DFT results

CaCdAs (C2/m) was studied in r²SCAN, where its bulk modulus equals 49 GPa.